First-principles data

Calculations on Cd2STe3Zn2 (space group Amm2, #38) with PET-MAD-S 1.6 (machine-learned potential) yield a formation energy of -0.6 eV/atom.
With TPSS, we obtain for AlGa4NSb4 (space group R3m, #160) (remark: doubtful: it includes the strain energy of another functional's geometry) a formation energy of 0.1 eV/atom.
With r²SCAN, we obtain for SrGeAs2O8 (space group C2/m) a formation energy of -1.9 eV/atom.
Calculations on Co2NiPd (space group P4mm, #99) with r²SCAN yield a formation energy of 0.0 eV/atom.
With PET-OMAD-S (machine-learned potential), we obtain for AsMo2P (space group Pmc2_1, #26) a formation energy of -0.5 eV/atom.
With PBEsol, we obtain for AlH6LiNa2 (space group Fm-3m, #225) a formation energy of -0.2 eV/atom.
Calculations on HfNiSi (space group I4/mmm, #139) with HSE06 (remark: doubtful: it includes the strain energy of another functional's geometry) yield a formation energy of -0.8 eV/atom.
Calculations on GaZn5Zr (space group P4/mmm, #123) with HSE06 yield a formation energy of 0.0 eV/atom.
With LDA, we obtain for Pd6SnTa (space group P4/mmm, #123) (remark: doubtful: it includes the strain energy of another functional's geometry) a formation energy of -0.5 eV/atom.
With PET-MAD-S 1.6 (machine-learned potential), we obtain for ClCs3F2 (space group P-3m1, #164) a formation energy of -2.7 eV/atom.
Calculations on AlRhTi2 (space group P4/mmm, #123) with HSE06 yield a formation energy of -0.6 eV/atom.
Calculations on Ge2HfO8Ti (space group Cm, #8) with rev-vdW-DF2 (remark: doubtful: it includes the strain energy of another functional's geometry) yield a formation energy of -2.6 eV/atom.
With r²SCAN, we obtain for Ag2AsCuS4 (space group I-42m, #121) a formation energy of -0.2 eV/atom.
Calculations on Mg4SnZnO6 (space group C2/m) with optB86b-vdW (remark: doubtful: it includes the strain energy of another functional's geometry) yield a formation energy of -2.3 eV/atom.
Calculations on AgCl5Li4 (space group R-3m, #166) with HSE06 yield a formation energy of -1.7 eV/atom.
Calculations on B2Pt6Sr (space group P6/mmm, #191) with HSE06 (remark: doubtful: it includes the strain energy of another functional's geometry) yield a formation energy of -0.7 eV/atom.
With LDA+SOC, we obtain for Mo3TaW2 (space group P4/mmm, #123) (remark: doubtful: it includes the strain energy of another functional's geometry) a formation energy of -0.1 eV/atom.
Calculations on GaInN4Sc2 (space group Cm, #8) with r²SCAN yield a formation energy of -1.1 eV/atom.
Calculations on AgNiZr2 (space group Fm-3m, #225) with OFR2 yield a formation energy of -0.1 eV/atom.
With PBEsol, we obtain for Cd3HgTe4 (space group Pmm2, #25) a formation energy of -0.3 eV/atom.
Calculations on Cd3S2Se2Zn (space group R3m, #160) with PET-MAD-S 1.6 (machine-learned potential) yield a formation energy of -0.7 eV/atom.
Calculations on Al4NP2As (space group Pm) with PBEsol yield a formation energy of -0.6 eV/atom.
Calculations on K2NaN9 (space group C2/m) with PBEsol yield a formation energy of -0.2 eV/atom.
With PBEsol, we obtain for GaMn2Y2 (space group Cmmm, #65) a formation energy of -0.1 eV/atom.